{"compound": "Ca2N2Zn", "space_group": "I4/mmm, no. 139", "system": "p-type carriers", "method": "r2SCAN + SOC", "remark": "The undoped crystal's own electrons and holes change the coefficient by 10 μV/K or more up to 10¹⁹ per cm³ at 900 K, and the second set's often at heavier doping and lower temperature too. Those values hang on the gap, and on giving electrons and holes the same relaxation time. r2SCAN usually makes a gap too narrow. HSE06 gives these bands a gap of 1.63 eV", "thermoelectric power at 900 K and a carrier density of 1e+18 cm⁻³ [μV/K]": 300, "thermoelectric power at 900 K and a carrier density of 1e+19 cm⁻³ [μV/K]": 522, "thermoelectric power at 900 K and a carrier density of 1e+20 cm⁻³ [μV/K]": 338, "thermoelectric power at 900 K and a carrier density of 1e+21 cm⁻³ [μV/K]": 149}
{"compound": "Al2CNOSc", "space_group": "R-3m, no. 166", "system": "p-type carriers", "method": "r2SCAN + SOC", "remark": "The undoped crystal's own electrons and holes change the coefficient by 10 μV/K or more up to 10¹⁹ per cm³ at 600 K and up to 10²⁰ at 900 K, and the second set's often at heavier doping and lower temperature too. Those values hang on the gap, and on giving electrons and holes the same relaxation time. r2SCAN usually makes a gap too narrow. HSE06 gives these bands a gap of 1.08 eV", "thermoelectric power at 900 K and a carrier density of 1e+18 cm⁻³ [μV/K]": 156, "thermoelectric power at 900 K and a carrier density of 1e+19 cm⁻³ [μV/K]": 191, "thermoelectric power at 900 K and a carrier density of 1e+20 cm⁻³ [μV/K]": 204, "thermoelectric power at 900 K and a carrier density of 1e+21 cm⁻³ [μV/K]": 45}
{"compound": "luzonite-type As4Ga3In", "system": "p-type carriers", "method": "r2SCAN + SOC", "remark": "The undoped crystal's own electrons and holes change the coefficient by 10 μV/K or more up to 10¹⁸ per cm³ at 600 K and up to 10¹⁹ at 900 K, and the second set's often at heavier doping and lower temperature too. Those values hang on the gap, and on giving electrons and holes the same relaxation time. r2SCAN usually makes a gap too narrow. HSE06 gives these bands a gap of 0.89 eV", "thermoelectric power at 900 K and a carrier density of 1e+18 cm⁻³ [μV/K]": 120, "thermoelectric power at 900 K and a carrier density of 1e+19 cm⁻³ [μV/K]": 422, "thermoelectric power at 900 K and a carrier density of 1e+20 cm⁻³ [μV/K]": 248, "thermoelectric power at 900 K and a carrier density of 1e+21 cm⁻³ [μV/K]": 109}
{"compound": "F7NbSn", "space_group": "P21/m, no. 11", "system": "p-type carriers", "method": "HSE06 + SOC", "thermoelectric power at 900 K and a carrier density of 1e+18 cm⁻³ [μV/K]": 815, "thermoelectric power at 900 K and a carrier density of 1e+19 cm⁻³ [μV/K]": 616, "thermoelectric power at 900 K and a carrier density of 1e+20 cm⁻³ [μV/K]": 418, "thermoelectric power at 900 K and a carrier density of 1e+21 cm⁻³ [μV/K]": 216}
{"compound": "CaMg5Se6", "space_group": "C2/m, no. 12", "system": "n-type conduction", "method": "r2SCAN + SOC", "thermoelectric power at 900 K and a carrier density of 1e+18 cm⁻³ [μV/K]": -603, "thermoelectric power at 900 K and a carrier density of 1e+19 cm⁻³ [μV/K]": -406, "thermoelectric power at 900 K and a carrier density of 1e+20 cm⁻³ [μV/K]": -219, "thermoelectric power at 900 K and a carrier density of 1e+21 cm⁻³ [μV/K]": -78}
{"compound": "vacancy-ordered double perovskite Cl6Cs2Te", "system": "n-type conduction", "method": "HSE06 + SOC", "thermoelectric power at 900 K and a carrier density of 1e+18 cm⁻³ [μV/K]": -714, "thermoelectric power at 900 K and a carrier density of 1e+19 cm⁻³ [μV/K]": -516, "thermoelectric power at 900 K and a carrier density of 1e+20 cm⁻³ [μV/K]": -318, "thermoelectric power at 900 K and a carrier density of 1e+21 cm⁻³ [μV/K]": -121}
{"compound": "Ag6CaF8", "space_group": "R-3, no. 148", "system": "p-type carriers", "method": "r2SCAN + SOC", "remark": "The undoped crystal's own electrons and holes change the coefficient by 10 μV/K or more up to 10¹⁸ per cm³ at 600 K and up to 10¹⁹ at 900 K, and the second set's often at heavier doping and lower temperature too. Those values, of which some even have their sign reversed, hang on the gap, and on giving electrons and holes the same relaxation time. r2SCAN usually makes a gap too narrow. HSE06 gives these bands a gap of 2.36 eV; The holes are so heavy that they may hop rather than move in bands, which the calculation assumes", "thermoelectric power at 900 K and a carrier density of 1e+18 cm⁻³ [μV/K]": -600, "thermoelectric power at 900 K and a carrier density of 1e+19 cm⁻³ [μV/K]": 100, "thermoelectric power at 900 K and a carrier density of 1e+20 cm⁻³ [μV/K]": 468, "thermoelectric power at 900 K and a carrier density of 1e+21 cm⁻³ [μV/K]": 279}
{"compound": "akermanite Ca2MgO7Si2", "system": "n-type conduction", "method": "HSE06 + SOC", "thermoelectric power at 900 K and a carrier density of 1e+18 cm⁻³ [μV/K]": -543, "thermoelectric power at 900 K and a carrier density of 1e+19 cm⁻³ [μV/K]": -347, "thermoelectric power at 900 K and a carrier density of 1e+20 cm⁻³ [μV/K]": -163}
{"compound": "F2HfO6P2", "space_group": "P-3m1, no. 164", "system": "p-type carriers", "method": "HSE06 + SOC", "thermoelectric power at 900 K and a carrier density of 1e+18 cm⁻³ [μV/K]": 749, "thermoelectric power at 900 K and a carrier density of 1e+19 cm⁻³ [μV/K]": 551, "thermoelectric power at 900 K and a carrier density of 1e+20 cm⁻³ [μV/K]": 353, "thermoelectric power at 900 K and a carrier density of 1e+21 cm⁻³ [μV/K]": 157}
{"compound": "BaCuSF", "space_group": "P4/nmm", "system": "electrons", "method": "r2SCAN + SOC", "thermoelectric power at 900 K and a carrier density of 1e+18 cm⁻³ [μV/K]": -567, "thermoelectric power at 900 K and a carrier density of 1e+19 cm⁻³ [μV/K]": -370, "thermoelectric power at 900 K and a carrier density of 1e+20 cm⁻³ [μV/K]": -183}
{"compound": "ABW-type AlO4RbSi", "system": "p-type carriers", "method": "HSE06 + SOC", "thermoelectric power at 900 K and a carrier density of 1e+18 cm⁻³ [μV/K]": 809, "thermoelectric power at 900 K and a carrier density of 1e+19 cm⁻³ [μV/K]": 611, "thermoelectric power at 900 K and a carrier density of 1e+20 cm⁻³ [μV/K]": 412, "thermoelectric power at 900 K and a carrier density of 1e+21 cm⁻³ [μV/K]": 215}
{"compound": "Ba2HfS6Zr", "space_group": "Fm-3m, no. 225", "system": "n-type conduction", "method": "HSE06 + SOC", "thermoelectric power at 900 K and a carrier density of 1e+18 cm⁻³ [μV/K]": -638, "thermoelectric power at 900 K and a carrier density of 1e+19 cm⁻³ [μV/K]": -444, "thermoelectric power at 900 K and a carrier density of 1e+20 cm⁻³ [μV/K]": -254, "thermoelectric power at 900 K and a carrier density of 1e+21 cm⁻³ [μV/K]": -92}
{"compound": "Rb3AlO3", "space_group": "C2/m", "system": "electrons", "method": "r2SCAN + SOC", "thermoelectric power at 900 K and a carrier density of 1e+18 cm⁻³ [μV/K]": -520, "thermoelectric power at 900 K and a carrier density of 1e+19 cm⁻³ [μV/K]": -324, "thermoelectric power at 900 K and a carrier density of 1e+20 cm⁻³ [μV/K]": -144}
{"compound": "pyrite-type GeN2", "space_group": "Pa-3", "system": "holes", "method": "r2SCAN + SOC", "thermoelectric power at 900 K and a carrier density of 1e+18 cm⁻³ [μV/K]": 718, "thermoelectric power at 900 K and a carrier density of 1e+19 cm⁻³ [μV/K]": 520, "thermoelectric power at 900 K and a carrier density of 1e+20 cm⁻³ [μV/K]": 323, "thermoelectric power at 900 K and a carrier density of 1e+21 cm⁻³ [μV/K]": 140}
{"compound": "PbPtF6", "space_group": "R-3m", "system": "electrons", "method": "r2SCAN + SOC", "thermoelectric power at 900 K and a carrier density of 1e+18 cm⁻³ [μV/K]": -634, "thermoelectric power at 900 K and a carrier density of 1e+19 cm⁻³ [μV/K]": -437, "thermoelectric power at 900 K and a carrier density of 1e+20 cm⁻³ [μV/K]": -252, "thermoelectric power at 900 K and a carrier density of 1e+21 cm⁻³ [μV/K]": -126}
{"compound": "Cl3RbSr", "space_group": "Pnma, no. 62", "system": "n-type conduction", "method": "r2SCAN + SOC", "thermoelectric power at 900 K and a carrier density of 1e+18 cm⁻³ [μV/K]": -528, "thermoelectric power at 900 K and a carrier density of 1e+19 cm⁻³ [μV/K]": -331, "thermoelectric power at 900 K and a carrier density of 1e+20 cm⁻³ [μV/K]": -151}
{"compound": "BaAg2SnSeS3", "space_group": "P1", "system": "holes", "method": "HSE06 + SOC", "thermoelectric power at 900 K and a carrier density of 1e+18 cm⁻³ [μV/K]": 535, "thermoelectric power at 900 K and a carrier density of 1e+19 cm⁻³ [μV/K]": 339, "thermoelectric power at 900 K and a carrier density of 1e+20 cm⁻³ [μV/K]": 158}
{"compound": "GeO", "space_group": "Pbcm, no. 57", "system": "p-type carriers", "method": "r2SCAN + SOC", "thermoelectric power at 900 K and a carrier density of 1e+18 cm⁻³ [μV/K]": 742, "thermoelectric power at 900 K and a carrier density of 1e+19 cm⁻³ [μV/K]": 544, "thermoelectric power at 900 K and a carrier density of 1e+20 cm⁻³ [μV/K]": 347, "thermoelectric power at 900 K and a carrier density of 1e+21 cm⁻³ [μV/K]": 158}
{"compound": "Al2Ca3O6", "space_group": "I4/mmm, no. 139", "system": "n-type conduction", "method": "r2SCAN + SOC", "thermoelectric power at 900 K and a carrier density of 1e+18 cm⁻³ [μV/K]": -687, "thermoelectric power at 900 K and a carrier density of 1e+19 cm⁻³ [μV/K]": -489, "thermoelectric power at 900 K and a carrier density of 1e+20 cm⁻³ [μV/K]": -295, "thermoelectric power at 900 K and a carrier density of 1e+21 cm⁻³ [μV/K]": -116}
{"compound": "K4BeAs2", "space_group": "R-3m", "system": "electrons", "method": "HSE06 + SOC", "thermoelectric power at 900 K and a carrier density of 1e+18 cm⁻³ [μV/K]": -475, "thermoelectric power at 900 K and a carrier density of 1e+19 cm⁻³ [μV/K]": -280, "thermoelectric power at 900 K and a carrier density of 1e+20 cm⁻³ [μV/K]": -113}
{"compound": "O6Sr2TaY", "space_group": "P21/c, no. 14", "system": "p-type carriers", "method": "HSE06 + SOC", "remark": "The holes are so heavy that they may hop rather than move in bands, which the calculation assumes", "thermoelectric power at 900 K and a carrier density of 1e+18 cm⁻³ [μV/K]": 911, "thermoelectric power at 900 K and a carrier density of 1e+19 cm⁻³ [μV/K]": 713, "thermoelectric power at 900 K and a carrier density of 1e+20 cm⁻³ [μV/K]": 514, "thermoelectric power at 900 K and a carrier density of 1e+21 cm⁻³ [μV/K]": 317}
{"compound": "aluminate sodalite Al6O12SSr4", "system": "n-type conduction", "method": "HSE06 + SOC", "thermoelectric power at 900 K and a carrier density of 1e+18 cm⁻³ [μV/K]": -529, "thermoelectric power at 900 K and a carrier density of 1e+19 cm⁻³ [μV/K]": -332, "thermoelectric power at 900 K and a carrier density of 1e+20 cm⁻³ [μV/K]": -151}
{"compound": "Mo2O11Ta2", "space_group": "R-3m, no. 166", "system": "n-type conduction", "method": "r2SCAN + SOC", "thermoelectric power at 900 K and a carrier density of 1e+18 cm⁻³ [μV/K]": -641, "thermoelectric power at 900 K and a carrier density of 1e+19 cm⁻³ [μV/K]": -444, "thermoelectric power at 900 K and a carrier density of 1e+20 cm⁻³ [μV/K]": -255, "thermoelectric power at 900 K and a carrier density of 1e+21 cm⁻³ [μV/K]": -119}
{"compound": "AsCa4OP", "space_group": "I4mm, no. 107", "system": "n-type conduction", "method": "r2SCAN + SOC", "thermoelectric power at 900 K and a carrier density of 1e+18 cm⁻³ [μV/K]": -522, "thermoelectric power at 900 K and a carrier density of 1e+19 cm⁻³ [μV/K]": -326, "thermoelectric power at 900 K and a carrier density of 1e+20 cm⁻³ [μV/K]": -150}
{"compound": "spinel Ga2MgO4", "space_group": "Fd-3m, no. 227", "system": "p-type carriers", "method": "HSE06 + SOC", "thermoelectric power at 900 K and a carrier density of 1e+18 cm⁻³ [μV/K]": 921, "thermoelectric power at 900 K and a carrier density of 1e+19 cm⁻³ [μV/K]": 722, "thermoelectric power at 900 K and a carrier density of 1e+20 cm⁻³ [μV/K]": 524, "thermoelectric power at 900 K and a carrier density of 1e+21 cm⁻³ [μV/K]": 325}
{"compound": "SbScSe3", "space_group": "R3m, no. 160", "system": "n-type conduction", "method": "HSE06 + SOC", "thermoelectric power at 900 K and a carrier density of 1e+18 cm⁻³ [μV/K]": -558, "thermoelectric power at 900 K and a carrier density of 1e+19 cm⁻³ [μV/K]": -401, "thermoelectric power at 900 K and a carrier density of 1e+20 cm⁻³ [μV/K]": -224, "thermoelectric power at 900 K and a carrier density of 1e+21 cm⁻³ [μV/K]": -122}
{"compound": "wurtz-kesterite Li2S4SnZn", "system": "p-type carriers", "method": "HSE06 + SOC", "thermoelectric power at 900 K and a carrier density of 1e+18 cm⁻³ [μV/K]": 741, "thermoelectric power at 900 K and a carrier density of 1e+19 cm⁻³ [μV/K]": 543, "thermoelectric power at 900 K and a carrier density of 1e+20 cm⁻³ [μV/K]": 347, "thermoelectric power at 900 K and a carrier density of 1e+21 cm⁻³ [μV/K]": 164}
{"compound": "La2N6SrTa2", "space_group": "I4/mmm, no. 139", "system": "p-type carriers", "method": "r2SCAN + SOC", "remark": "The undoped crystal's own electrons and holes change the coefficient by 10 μV/K or more up to 10¹⁹ per cm³ at 600 K and up to 10²⁰ at 900 K, and the second set's often at heavier doping and lower temperature too. Those values, of which some even have their sign reversed, hang on the gap, and on giving electrons and holes the same relaxation time. r2SCAN usually makes a gap too narrow. HSE06 gives these bands a gap of 0.85 eV", "thermoelectric power at 900 K and a carrier density of 1e+18 cm⁻³ [μV/K]": -113, "thermoelectric power at 900 K and a carrier density of 1e+19 cm⁻³ [μV/K]": -45, "thermoelectric power at 900 K and a carrier density of 1e+20 cm⁻³ [μV/K]": 220, "thermoelectric power at 900 K and a carrier density of 1e+21 cm⁻³ [μV/K]": 101}
{"compound": "Al5Mo", "space_group": "P6322, no. 182", "system": "p-type carriers", "method": "r2SCAN + SOC", "remark": "The undoped crystal's own electrons and holes change the coefficient by 10 μV/K or more up to 10²¹ per cm³ at 300 K, up to 10²¹ at 600 K and up to 10²¹ at 900 K, and the second set's often at heavier doping and lower temperature too. Those values, of which some even have their sign reversed, hang on the overlap, and on giving electrons and holes the same relaxation time. HSE06 gives these bands no gap", "thermoelectric power at 900 K and a carrier density of 1e+18 cm⁻³ [μV/K]": -2, "thermoelectric power at 900 K and a carrier density of 1e+19 cm⁻³ [μV/K]": -2, "thermoelectric power at 900 K and a carrier density of 1e+20 cm⁻³ [μV/K]": -2, "thermoelectric power at 900 K and a carrier density of 1e+21 cm⁻³ [μV/K]": -4}
{"compound": "Ca7N9NbSi2", "space_group": "P21/m, no. 11", "system": "n-type conduction", "method": "r2SCAN + SOC", "thermoelectric power at 900 K and a carrier density of 1e+18 cm⁻³ [μV/K]": -623, "thermoelectric power at 900 K and a carrier density of 1e+19 cm⁻³ [μV/K]": -425, "thermoelectric power at 900 K and a carrier density of 1e+20 cm⁻³ [μV/K]": -232, "thermoelectric power at 900 K and a carrier density of 1e+21 cm⁻³ [μV/K]": -65}
{"compound": "beta-P4Ru", "system": "p-type carriers", "method": "r2SCAN + SOC", "remark": "The undoped crystal's own electrons and holes change the coefficient by 10 μV/K or more up to 10¹⁸ per cm³ at 900 K, and the second set's often at heavier doping and lower temperature too. Those values hang on the gap, and on giving electrons and holes the same relaxation time. r2SCAN usually makes a gap too narrow. HSE06 gives these bands a gap of 1.92 eV", "thermoelectric power at 900 K and a carrier density of 1e+18 cm⁻³ [μV/K]": 731, "thermoelectric power at 900 K and a carrier density of 1e+19 cm⁻³ [μV/K]": 550, "thermoelectric power at 900 K and a carrier density of 1e+20 cm⁻³ [μV/K]": 353, "thermoelectric power at 900 K and a carrier density of 1e+21 cm⁻³ [μV/K]": 163}
{"compound": "As4Ca3Cu2Zn2", "space_group": "P-3m1, no. 164", "system": "p-type carriers", "method": "HSE06 + SOC", "thermoelectric power at 900 K and a carrier density of 1e+18 cm⁻³ [μV/K]": 196, "thermoelectric power at 900 K and a carrier density of 1e+19 cm⁻³ [μV/K]": 307, "thermoelectric power at 900 K and a carrier density of 1e+20 cm⁻³ [μV/K]": 148}